cubic MgO in Fm3̄m, complex of the H interstitial and B at the Mg position (Hᵢ–B(Mg)), q = +2 | r²SCAN (remark: such values missed their lab check, which had only other elements; the frozen core may make Mg's shifts 10 to 20% too large) | initial-state Mg 2p binding-energy shift from the perfect crystal (mean over 2 atoms 2.8 Å from the defect's centre) 1.13 eV | initial-state Mg 2p binding-energy shift from the perfect crystal (mean over 2 atoms 3.0 Å from the defect's centre, the lower in value of 2 sorts there) 0.66 eV | initial-state Mg 2p binding-energy shift from the perfect crystal (one atom 3.0 Å from the defect's centre, the higher in value of 2 sorts there) 1.08 eV | initial-state Mg 2p binding-energy shift from the perfect crystal (mean over 2 atoms 3.2 Å from the defect's centre) 1.06 eV